Relaxed structures from a DFT study of interstitial H in CaF2 (Fm-3m)

They can include metastable forms and reference structures, such as a clean host or a free molecule. Learned potentials proposed many of the starting structures, and made any amorphous part.

A periodic cell (Ca40F80H, charge -1), relaxed in HSE06:
121
Lattice="-5.4386 8.1578 8.1578 -8.1578 8.1578 -5.4386 -8.1578 -5.4386 8.1578" pbc="T T T"
F -6.794 6.799 -4.077
F -6.794 4.08 -1.358
F -9.522 6.784 -1.374
F -6.801 6.792 -1.366
F -9.525 9.512 -1.364
F -4.084 4.084 -1.348
Ca -8.155 2.711 0.011
Ca -2.697 2.722 -0.006
Ca -10.89 5.434 -0.014
Ca -5.443 5.447 0.02
Ca -8.181 8.137 -0.021
Ca -10.864 10.882 0.014
F -6.795 1.37 1.359
F -4.068 1.362 1.357
F -1.355 1.355 1.368
F -12.226 4.076 1.363
F -9.513 4.087 1.355
F -6.797 4.078 1.362
F -4.08 4.069 1.362
F -12.228 6.803 1.363
F -9.525 6.794 1.354
F -6.8 6.788 1.36
F -12.232 9.532 1.374
F -9.527 9.518 1.36
F -12.245 12.239 1.362
Ca -2.732 -0.014 2.714
Ca -10.855 2.714 2.722
Ca -5.447 2.705 2.72
Ca -13.605 5.44 2.705
Ca -8.149 5.452 2.718
Ca -10.864 8.171 2.724
Ca -13.601 10.879 2.721
F -4.069 -1.36 4.078
F -12.242 1.371 4.085
F -9.516 1.372 4.075
F -6.796 1.369 4.078
F -4.071 1.363 4.084
F -14.955 4.082 4.078
F -12.237 4.081 4.069
F -9.517 4.088 4.076
F -6.799 4.079 4.076
F -4.083 4.07 4.083
F -14.956 6.795 4.079
F -12.241 6.802 4.07
F -9.528 6.795 4.081
F -6.801 6.788 4.079
F -14.959 9.516 4.077
F -12.245 9.519 4.081
F -9.529 9.519 4.078
F -14.95 12.236 4.078
F -12.242 12.237 4.079
F -14.947 14.953 4.076
F -6.714 -1.275 4.163
Ca -13.601 2.739 5.447
Ca -8.153 2.711 5.418
Ca -10.899 5.436 5.444
Ca -5.441 5.447 5.427
Ca -13.599 8.146 5.447
Ca -16.326 10.889 5.433
Ca -10.866 10.882 5.426
Ca -13.591 13.594 5.436
Ca -10.9 0.018 5.457
Ca -5.415 0.021 5.459
Ca -16.307 5.437 5.452
Ca -8.174 8.135 5.457
F -6.795 -4.08 6.808
F -9.516 -1.364 6.811
F -6.796 -1.361 6.808
F -12.247 1.367 6.805
F -9.507 1.352 6.79
F -6.795 1.366 6.804
F -14.958 4.08 6.788
F -12.238 4.082 6.785
F -9.512 4.073 6.786
F -6.801 4.077 6.796
F -17.685 6.8 6.795
F -14.959 6.799 6.787
F -12.241 6.801 6.784
F -9.525 6.788 6.802
F -6.801 6.79 6.806
F -17.683 9.521 6.788
F -14.959 9.526 6.789
F -12.234 9.526 6.789
F -9.51 9.527 6.794
F -17.663 12.237 6.796
F -14.947 12.234 6.796
Ca -8.155 -5.428 8.149
Ca -8.153 -0.02 8.149
Ca -10.853 2.7 8.139
Ca -16.332 8.176 8.135
Ca -10.86 8.181 8.139
Ca -8.168 5.433 8.17
Ca -19.018 10.858 8.181
Ca -13.596 5.438 8.291
F -15.039 3.994 9.433
F -12.151 3.995 9.433
F -15.04 6.882 9.434
F -12.152 6.882 9.433
F -9.516 -1.362 9.527
F -12.238 1.347 9.521
F -9.512 1.348 9.511
F -9.504 4.076 9.515
F -17.688 6.798 9.519
F -9.505 6.796 9.517
F -20.391 9.509 9.526
F -17.668 9.513 9.527
F -14.951 9.531 9.514
Ca -10.898 0.005 10.874
Ca -13.596 2.852 10.877
Ca -16.182 5.437 10.876
H -13.596 5.439 10.876
Ca -11.011 5.439 10.878
Ca -13.596 8.024 10.877
Ca -19.024 8.145 10.882
F -12.241 1.346 12.24
F -17.689 6.8 12.239
F -15.039 3.995 12.321
F -12.153 3.995 12.32
F -15.041 6.882 12.321
Ca -13.596 5.438 13.464
F -14.951 4.075 14.969

A periodic cell (Ca40F80H, charge +1), relaxed in HSE06:
121
Lattice="-5.4386 8.1578 8.1578 -8.1578 8.1578 -5.4386 -8.1578 -5.4386 8.1578" pbc="T T T"
F -6.809 6.817 -4.117
F -6.825 4.061 -1.4
F -4.079 4.062 -1.399
F -9.535 6.803 -1.383
F -6.807 6.795 -1.408
F -9.521 9.529 -1.387
Ca -5.452 5.376 -0.085
Ca -2.741 2.73 0.012
Ca -10.899 5.452 -0.009
Ca -8.189 8.155 -0.049
Ca -10.878 10.899 -0.021
F -4.087 1.364 1.348
F -1.358 1.38 1.325
F -9.535 4.078 1.342
F -6.807 4.053 1.334
F -4.088 4.066 1.341
F -6.831 6.713 1.252
F -9.523 6.806 1.345
F -9.512 9.537 1.337
F -12.234 12.267 1.334
F -6.809 1.344 1.356
F -12.242 4.081 1.36
F -12.23 6.813 1.352
F -12.219 9.541 1.354
Ca -8.157 0.005 2.725
Ca -2.718 0.02 2.697
Ca -10.875 2.72 2.717
Ca -5.448 2.724 2.704
Ca -8.189 5.412 2.694
Ca -13.564 5.464 2.745
Ca -10.855 8.167 2.706
Ca -13.581 10.905 2.709
F -6.801 6.841 4.001
F -14.959 14.981 4.048
F -6.795 -1.38 4.133
F -4.084 -1.337 4.059
F -9.516 1.347 4.077
F -12.245 1.37 4.06
F -6.796 1.358 4.077
F -4.075 1.386 4.067
F -14.954 4.099 4.055
F -12.233 4.089 4.083
F -9.521 4.074 4.068
F -6.8 4.102 4.058
F -4.08 4.113 4.058
F -14.947 6.823 4.104
F -12.219 6.815 4.08
F -9.512 6.798 4.076
F -12.181 9.525 4.064
F -9.376 9.522 4.06
F -14.928 9.557 4.096
F -12.231 12.249 4.061
F -14.961 12.254 4.066
Ca -10.898 0.035 5.426
Ca -5.406 0.048 5.441
Ca -13.605 2.726 5.421
Ca -8.148 2.736 5.431
Ca -10.878 5.441 5.438
Ca -16.306 5.453 5.433
Ca -5.439 5.456 5.41
Ca -13.581 8.17 5.444
Ca -16.326 10.903 5.442
Ca -10.866 10.873 5.412
Ca -13.611 13.606 5.411
Ca -8.179 8.125 5.463
Ca -8.153 -2.466 5.669
F -6.795 -4.002 6.755
F -12.246 1.363 6.763
F -9.508 1.394 6.794
F -6.789 1.407 6.801
F -14.958 4.081 6.799
F -12.238 4.081 6.81
F -9.509 4.097 6.787
F -6.787 4.117 6.779
F -17.667 6.809 6.794
F -14.945 6.801 6.814
F -12.234 6.796 6.806
F -9.514 6.803 6.793
F -6.79 6.835 6.763
F -17.677 9.531 6.806
F -14.961 9.527 6.793
F -12.231 9.522 6.788
F -9.516 9.509 6.784
F -17.816 12.255 6.794
F -15.011 12.252 6.79
F -9.544 -1.256 6.88
F -6.764 -1.253 6.883
Ca -8.157 -5.411 8.14
Ca -10.855 2.731 8.122
Ca -8.147 5.449 8.144
Ca -16.305 8.167 8.146
Ca -10.887 8.169 8.148
Ca -13.611 10.872 8.145
Ca -8.144 0.085 8.22
Ca -13.597 5.433 8.152
Ca -19.013 10.852 8.19
F -12.21 1.278 9.413
F -9.508 -1.341 9.529
F -9.517 1.398 9.534
F -14.959 4.024 9.538
F -9.519 4.109 9.508
F -17.672 6.815 9.5
F -14.948 6.785 9.532
F -12.244 6.784 9.53
F -9.52 6.815 9.5
F -17.678 9.523 9.512
F -14.959 9.509 9.52
F -20.402 9.553 9.48
F -12.236 4.029 9.551
Ca -13.601 2.488 10.623
Ca -16.337 5.486 10.822
Ca -10.855 5.493 10.83
Ca -10.855 -0.013 10.866
Ca -19.045 8.171 10.866
F -12.236 1.416 12.164
F -14.714 4.084 12.219
H -13.597 4.09 12.225
F -12.479 4.096 12.232
F -17.674 6.807 12.206
F -14.956 6.763 12.286
F -14.956 4.151 14.899

A periodic cell (Ca40F80H, net moment 1 μB), relaxed in HSE06:
121
Lattice="-5.4386 8.1578 8.1578 -8.1578 8.1578 -5.4386 -8.1578 -5.4386 8.1578" pbc="T T T"
F -6.809 6.805 -4.106
F -6.825 4.05 -1.389
F -4.081 4.052 -1.387
F -9.532 6.79 -1.373
F -6.807 6.782 -1.4
F -9.52 9.516 -1.375
Ca -5.451 5.365 -0.073
Ca -2.74 2.717 0.023
Ca -10.899 5.439 0.001
Ca -8.189 8.143 -0.037
Ca -10.878 10.886 -0.008
F -1.358 1.367 1.343
F -6.807 4.039 1.343
F -6.834 6.698 1.258
F -9.514 9.525 1.346
F -12.235 12.254 1.347
F -6.808 1.333 1.365
F -4.086 1.351 1.361
F -12.239 4.07 1.372
F -9.533 4.065 1.351
F -4.088 4.052 1.352
F -12.229 6.802 1.364
F -9.525 6.793 1.354
F -12.22 9.53 1.367
Ca -8.156 -0.009 2.737
Ca -2.718 0.006 2.709
Ca -10.875 2.709 2.726
Ca -5.447 2.713 2.715
Ca -8.189 5.402 2.705
Ca -10.855 8.156 2.718
Ca -13.582 10.894 2.72
Ca -13.565 5.452 2.755
F -6.804 6.817 4.01
F -6.791 -1.38 4.147
F -4.08 -1.349 4.07
F -9.517 1.343 4.086
F -12.245 1.361 4.071
F -6.795 1.351 4.087
F -4.074 1.373 4.078
F -14.953 4.087 4.071
F -12.233 4.078 4.093
F -9.522 4.064 4.078
F -6.801 4.086 4.069
F -4.079 4.094 4.07
F -14.946 6.813 4.118
F -12.221 6.805 4.091
F -9.515 6.786 4.087
F -14.929 9.545 4.107
F -12.19 9.514 4.076
F -9.394 9.511 4.073
F -14.96 12.242 4.077
F -12.232 12.238 4.073
F -14.957 14.968 4.061
Ca -10.897 0.024 5.436
Ca -13.605 2.715 5.432
Ca -8.148 2.724 5.441
Ca -16.306 5.441 5.444
Ca -10.878 5.431 5.448
Ca -5.439 5.446 5.419
Ca -10.865 10.861 5.422
Ca -13.61 13.595 5.421
Ca -5.407 0.036 5.452
Ca -8.176 8.117 5.47
Ca -13.582 8.158 5.455
Ca -16.327 10.892 5.453
Ca -8.152 -2.475 5.681
F -6.791 -4.011 6.779
F -12.247 1.352 6.772
F -9.508 1.385 6.805
F -6.789 1.398 6.813
F -14.959 4.069 6.805
F -12.238 4.07 6.814
F -9.51 4.086 6.796
F -6.788 4.105 6.791
F -17.666 6.795 6.805
F -14.945 6.79 6.824
F -12.236 6.785 6.815
F -9.517 6.791 6.804
F -6.793 6.821 6.777
F -17.673 9.516 6.816
F -14.96 9.515 6.803
F -12.232 9.511 6.799
F -9.519 9.498 6.798
F -17.8 12.242 6.803
F -15.003 12.239 6.8
F -9.548 -1.263 6.896
F -6.761 -1.26 6.899
Ca -8.157 -5.42 8.149
Ca -10.856 2.72 8.133
Ca -8.144 0.072 8.23
Ca -13.597 5.419 8.166
Ca -8.148 5.439 8.155
Ca -16.306 8.155 8.158
Ca -10.886 8.156 8.16
Ca -19.017 10.844 8.197
Ca -13.61 10.859 8.156
F -12.206 1.262 9.419
F -9.507 -1.354 9.543
F -9.515 1.385 9.543
F -14.962 4.009 9.535
F -12.233 4.015 9.549
F -9.515 4.097 9.517
F -17.674 6.804 9.51
F -14.951 6.776 9.539
F -12.241 6.774 9.537
F -9.518 6.804 9.511
F -20.399 9.538 9.495
F -17.676 9.511 9.524
F -14.957 9.498 9.529
Ca -13.6 2.474 10.633
Ca -16.334 5.471 10.836
Ca -10.859 5.478 10.844
Ca -10.856 -0.025 10.878
Ca -19.044 8.159 10.876
F -12.232 1.392 12.173
F -14.725 4.073 12.23
H -13.601 4.078 12.236
F -12.474 4.084 12.242
F -17.677 6.798 12.217
F -14.959 6.765 12.299
F -14.959 4.142 14.924

A periodic cell (Ca40F80H, charge +1), relaxed in HSE06:
121
Lattice="-5.4386 8.1578 8.1578 -8.1578 8.1578 -5.4386 -8.1578 -5.4386 8.1578" pbc="T T T"
F -6.816 6.837 -4.071
F -6.796 4.089 -1.359
F -4.06 4.082 -1.371
F -9.526 6.801 -1.36
F -6.803 6.803 -1.36
F -9.507 9.506 -1.385
Ca -8.155 2.731 0.004
Ca -2.705 2.723 -0.022
Ca -10.877 5.443 0.001
Ca -5.422 5.42 -0.024
Ca -8.19 8.123 -0.03
Ca -10.889 10.885 -0.03
F -4.068 1.358 1.346
F -1.35 1.368 1.308
F -4.054 4.057 1.346
F -9.463 9.585 1.346
F -6.798 1.363 1.361
F -12.222 4.102 1.37
F -9.501 4.097 1.364
F -6.781 4.104 1.356
F -12.207 6.82 1.363
F -9.485 6.824 1.361
F -6.726 6.846 1.356
F -12.2 9.533 1.354
F -12.246 12.253 1.361
Ca -8.158 0.011 2.722
Ca -2.724 0.001 2.699
Ca -10.864 2.739 2.73
Ca -5.428 2.72 2.707
Ca -8.134 5.448 2.715
Ca -13.568 5.459 2.738
Ca -10.857 8.18 2.715
Ca -13.587 10.889 2.72
F -6.808 -1.364 4.076
F -4.084 -1.36 4.074
F -12.238 1.402 4.091
F -9.511 1.356 4.081
F -6.791 1.362 4.073
F -4.07 1.358 4.067
F -14.942 4.092 4.129
F -12.224 4.101 4.091
F -9.494 4.097 4.076
F -6.78 4.102 4.074
F -4.063 4.064 4.065
F -14.927 6.808 4.084
F -12.199 6.823 4.081
F -9.481 6.825 4.069
F -6.729 6.845 4.077
F -14.922 9.529 4.079
F -12.197 9.536 4.075
F -9.464 9.587 4.073
F -14.966 12.246 4.077
F -12.257 12.259 4.078
F -14.961 14.967 4.073
Ca -5.415 0.016 5.436
Ca -8.137 2.728 5.433
Ca -16.288 5.437 5.445
Ca -10.86 5.445 5.432
Ca -13.574 8.177 5.432
Ca -16.301 10.886 5.437
Ca -13.607 13.602 5.433
Ca -8.102 -2.663 5.467
Ca -10.87 0.04 5.461
Ca -13.587 2.736 5.459
Ca -5.43 5.422 5.459
Ca -8.187 8.127 5.458
Ca -10.896 10.894 5.457
F -6.784 -4.047 6.823
F -9.489 -1.343 6.797
F -6.766 -1.341 6.798
F -12.232 1.377 6.808
F -9.496 1.371 6.796
F -6.773 1.371 6.792
F -12.222 4.102 6.806
F -9.505 4.086 6.792
F -6.796 4.087 6.799
F -17.635 6.781 6.802
F -14.925 6.809 6.798
F -12.216 6.814 6.801
F -9.514 6.803 6.795
F -6.806 6.808 6.797
F -17.642 9.523 6.795
F -14.935 9.531 6.796
F -12.225 9.531 6.803
F -9.508 9.515 6.789
F -17.688 12.242 6.803
F -14.957 12.247 6.803
F -14.944 4.088 6.94
Ca -10.834 2.724 8.138
Ca -13.544 5.49 8.137
Ca -16.3 8.196 8.136
Ca -8.162 -5.416 8.15
Ca -8.123 0.015 8.162
Ca -8.156 5.44 8.163
Ca -10.87 8.172 8.163
Ca -18.999 10.89 8.186
F -9.476 -1.377 9.509
F -12.134 1.278 9.491
F -9.474 1.358 9.516
F -12.267 4.03 9.522
F -9.534 4.081 9.521
F -15.002 6.772 9.517
F -12.249 6.792 9.526
F -9.531 6.794 9.514
F -17.754 6.9 9.486
F -14.95 9.515 9.521
F -20.411 9.556 9.512
F -17.668 9.554 9.53
F -14.946 4.089 9.761
Ca -10.795 -0.062 10.869
Ca -13.346 2.49 10.879
H -14.944 4.089 10.88
Ca -10.873 5.437 10.88
Ca -16.542 5.689 10.873
Ca -19.094 8.24 10.884
F -14.943 4.09 11.997
F -12.268 4.032 12.249
F -15.005 6.772 12.239
F -12.134 1.279 12.266
F -17.754 6.9 12.261
F -14.944 4.091 14.813

A periodic cell (Ca40F80H, net moment 1 μB), relaxed in HSE06:
121
Lattice="-5.4386 8.1578 8.1578 -8.1578 8.1578 -5.4386 -8.1578 -5.4386 8.1578" pbc="T T T"
Ca -8.157 8.157 -5.438
F -6.797 6.797 -4.079
F -6.797 4.078 -1.361
F -4.079 4.079 -1.36
F -9.517 6.796 -1.362
F -6.798 6.797 -1.361
F -9.517 9.517 -1.36
Ca -8.157 2.72 -0.001
Ca -2.718 2.719 0.001
Ca -10.876 5.437 0
Ca -5.439 5.437 0
Ca -8.161 8.153 -0.005
Ca -10.877 10.877 -0.001
F -6.798 1.363 1.359
F -4.078 1.359 1.359
F -1.359 1.359 1.36
F -12.236 4.078 1.359
F -9.517 4.08 1.359
F -6.798 4.078 1.359
F -4.078 4.077 1.359
F -12.236 6.798 1.359
F -9.517 6.798 1.359
F -6.797 6.794 1.359
F -12.236 9.519 1.361
F -9.521 9.517 1.359
F -12.238 12.236 1.359
Ca -8.157 0.008 2.719
Ca -2.718 0 2.718
Ca -10.876 2.72 2.719
Ca -5.438 2.719 2.719
Ca -13.595 5.438 2.719
Ca -8.158 5.437 2.719
Ca -10.877 8.157 2.719
Ca -13.596 10.877 2.719
F -4.074 -1.36 4.078
F -6.783 -1.345 4.093
F -12.237 1.36 4.079
F -9.517 1.364 4.078
F -6.798 1.363 4.078
F -4.078 1.359 4.078
F -14.955 4.078 4.078
F -12.236 4.078 4.077
F -9.517 4.08 4.078
F -6.797 4.078 4.078
F -4.078 4.077 4.078
F -14.955 6.798 4.078
F -12.236 6.798 4.077
F -9.517 6.798 4.079
F -6.797 6.794 4.078
F -14.956 9.517 4.078
F -12.238 9.517 4.078
F -9.521 9.517 4.078
F -14.954 12.236 4.078
F -12.237 12.236 4.078
F -14.954 14.955 4.078
Ca -8.157 -2.72 5.446
Ca -10.881 0.003 5.442
Ca -5.434 0.004 5.442
Ca -13.597 2.719 5.437
Ca -8.156 2.72 5.438
Ca -16.315 5.438 5.437
Ca -10.877 5.437 5.437
Ca -5.438 5.437 5.438
Ca -13.596 8.157 5.437
Ca -8.161 8.153 5.442
Ca -16.314 10.877 5.437
Ca -10.878 10.877 5.438
Ca -13.596 13.595 5.437
F -6.798 -4.079 6.801
F -9.517 -1.361 6.802
F -6.798 -1.36 6.801
F -12.237 1.36 6.799
F -9.515 1.358 6.796
F -6.797 1.36 6.798
F -14.955 4.078 6.794
F -12.236 4.079 6.793
F -9.516 4.078 6.797
F -6.798 4.078 6.798
F -17.675 6.798 6.797
F -14.955 6.797 6.794
F -12.237 6.798 6.793
F -9.518 6.796 6.799
F -6.798 6.797 6.798
F -17.676 9.518 6.796
F -14.955 9.517 6.797
F -12.236 9.517 6.797
F -9.516 9.518 6.796
F -17.67 12.236 6.797
F -14.954 12.236 6.797
Ca -13.596 5.438 8.149
Ca -8.156 -0.001 8.158
Ca -10.872 2.715 8.154
Ca -8.156 5.437 8.158
Ca -16.318 8.161 8.153
Ca -10.873 8.161 8.154
Ca -19.031 10.873 8.161
F -9.517 -1.36 9.518
F -12.236 1.355 9.517
F -9.516 1.358 9.516
F -14.97 4.064 9.502
F -12.221 4.063 9.502
F -9.512 4.078 9.517
F -17.679 6.797 9.517
F -14.97 6.813 9.502
F -12.221 6.812 9.502
F -9.512 6.797 9.517
F -20.394 9.516 9.517
F -17.674 9.516 9.518
F -14.955 9.521 9.517
Ca -10.877 -0.002 10.876
Ca -13.596 2.71 10.877
Ca -16.323 5.438 10.876
H -13.596 5.438 10.877
Ca -10.868 5.438 10.877
Ca -19.035 8.157 10.877
F -12.237 1.355 12.236
F -17.679 6.797 12.236
F -14.97 4.064 12.251
F -12.221 4.063 12.251
F -14.97 6.813 12.251
F -14.955 4.078 14.96
